[HSE06 ΔSCF on r2SCAN+rVV10 geometries] fluorinated α-Al2O3(1-102), with 8.2 terminal F and 8.2 bridging F per nm², surface Al atom (bonded to 3 F and 3 O; 1.6 Å below the surface's top heavy atom; one of 10 alike) (remark: its lab check passed, but had no case like this; the surface is metastable, as it has a lower form): XPS chemical shift of Al 2p3/2 from the substrate component = 0.21 eV